{"compound": "UCoP2", "space_group": "P4/nmm", "system": "(100) surface, t_film = 3.6 Å", "method": "DFT (r2SCAN)", "calculated bandgap energy [eV]": 0.00}